monoclinic barium lead uranium sulfide Ba2PbUS6 (C2/m) by r²SCAN+rVV10 -> distance to the next valence band 0.52 eV
triclinic C12H15F3N4O2Sn (P-1) by r²SCAN+rVV10 -> distance to the next valence band 0.06 eV